DFT results

amorphous ternary oxide containing indium and zinc in a mole ratio of 1 to 5, Zn atom (bonded to 5 O; 3.70 Å from the defect) at an O vacancy with one H 2.6 Å away (charge +1; as H on metal; the missing O was bonded to 1 In and 3 Zn; the metals nearest to the vacant site are Zn at 2.4 Å, Zn at 2.6 Å, Zn at 2.7 Å, In at 2.9 Å and Zn at 3.1 Å) by HSE06 on r2SCAN geometries (remark: such values missed their lab check; a learned potential made the glass; includes a lasting rearrangement of the glass) => ⁶⁷Zn quadrupole coupling C_Q (eQV_zz/h) -22.5 MHz
amorphous In-Ga-Zn oxide (In:Ga:Zn = 1:1:2), Zn atom (bonded to 4 O at 1.88 to 2.07 Å), defect-free, quenched sample 7 by r²SCAN (remark: such values missed their lab check; a learned potential made the glass) => ⁶⁷Zn quadrupole coupling C_Q (eQV_zz/h) 21.5 MHz, EFG tensor asymmetry 0.79
amorphous Ga-Zn oxide (Ga:Zn = 1:5), Zn atom (bonded to 4 O at 1.90 to 2.07 Å) (the higher in coupling of 2 such), defect-free, quenched sample 5 by r²SCAN (remark: such values missed their lab check; a learned potential made the glass) => ⁶⁷Zn quadrupole coupling C_Q (eQV_zz/h) 26.0 MHz, EFG tensor asymmetry 0.34
amorphous ternary oxide containing gallium and zinc in a mole ratio of 1 to 1, Zn atom (bonded to 4 O; 3.28 Å from the defect) at an O vacancy (charge 0; the missing O was bonded to 1 Ga and 3 Zn; nearest metals Zn at 1.6 Å, Ga at 1.6 Å, Zn at 1.8 Å, Ga at 3.0 Å and Zn at 3.0 Å) by HSE06 on r2SCAN geometries (remark: such values missed their lab check; a learned potential made the glass) => ⁶⁷Zn quadrupole coupling C_Q (eQV_zz/h) -19.2 MHz
amorphous ternary oxide containing gallium and zinc in a mole ratio of 2 to 1, Zn atom (neighbours O at 1.91, 1.93, 1.99 and 2.05 Å; nearest metal Zn at 2.97 Å; 2.57 Å from the defect) at interstitial H (charge +1; as a hydroxyl; nearest metals Ga at 2.4 Å, Ga at 2.6 Å, Zn at 2.6 Å, Ga at 2.6 Å and Zn at 3.2 Å) by LAK on r2SCAN geometries (remark: such values missed their lab check; a learned potential made the glass) => ⁶⁷Zn quadrupole coupling C_Q (eQV_zz/h) 10.9 MHz, EFG tensor asymmetry 0.23
amorphous ternary oxide containing indium and zinc in a mole ratio of 1 to 2, Zn atom (neighbours O at 1.88, 1.96 and 2.02 Å; H at 1.68 Å; nearest metal Zn at 2.72 Å; 1.68 Å from the defect) at an O vacancy holding two H (charge +2; as one H on metal and a hydroxyl; the missing O was bonded to 1 In and 3 Zn; nearest metals Zn at 1.7 Å, In at 1.9 Å, Zn at 2.2 Å, Zn at 2.7 Å and In at 3.3 Å) by r²SCAN (remark: such values missed their lab check; a learned potential made the glass) => ⁶⁷Zn quadrupole coupling C_Q (eQV_zz/h) -23.2 MHz, EFG tensor asymmetry 0.44
amorphous ternary oxide containing gallium and zinc in a mole ratio of 1 to 2, Zn atom (bonded to 4 O; 3.61 Å from the defect) (the lower in coupling of 2 such) at an O vacancy holding two H (charge 0; as two H on metals; the missing O was bonded to 2 Ga and 1 Zn; nearest metals Zn at 1.7 Å, Ga at 2.3 Å, Ga at 2.3 Å, Zn at 3.4 Å and Ga at 3.4 Å) by HSE06 on r2SCAN geometries (remark: such values missed their lab check; a learned potential made the glass) => ⁶⁷Zn quadrupole coupling C_Q (eQV_zz/h) -16.0 MHz
amorphous In-Zn oxide (In:Zn = 1:1), Zn atom (bonded to 4 O at 1.97 to 2.08 Å), defect-free, quenched sample 6 by HSE06 on r2SCAN geometries (remark: such values missed their lab check; a learned potential made the glass) => ⁶⁷Zn quadrupole coupling C_Q (eQV_zz/h) 31.6 MHz
amorphous InGaZnO_x (In/Ga/Zn molar ratio 1/3/6), Zn atom (bonded to 4 O; 3.08 Å from the defect) at an O vacancy holding two H (charge +2; as one H on metal and a hydroxyl; the missing O was bonded to 4 Zn; nearest metals Zn at 1.8 Å, Zn at 2.1 Å, Zn at 2.7 Å, Zn at 2.9 Å and Ga at 3.5 Å) by LAK on r2SCAN geometries (remark: such values missed their lab check; a learned potential made the glass) => ⁶⁷Zn quadrupole coupling C_Q (eQV_zz/h) -18.6 MHz
amorphous ternary oxide containing indium and zinc in a mole ratio of 1 to 3, Zn atom (bonded to 4 O at 1.93 to 2.08 Å), melt-quench model no. 5, without defects by r²SCAN (remark: such values missed their lab check; a learned potential made the glass) => ⁶⁷Zn quadrupole coupling C_Q (eQV_zz/h) 32.9 MHz, EFG tensor asymmetry 0.27
amorphous In-Ga-Zn oxide (In:Ga:Zn = 5:1:6), Zn atom (bonded to 4 O; 3.80 Å from the defect) at interstitial H (charge -1; as a hydroxyl; nearest metals Zn at 2.4 Å, In at 2.4 Å, Zn at 2.4 Å, In at 2.5 Å and Zn at 2.9 Å) by HSE06 on r2SCAN geometries (remark: such values missed their lab check; a learned potential made the glass; the structure isn't a minimum in HSE06; it may ionize in a larger cell; metals trap two of the electrons, and in HSE06 such forms are almost never as stable as charge +1) => ⁶⁷Zn quadrupole coupling C_Q (eQV_zz/h) -23.5 MHz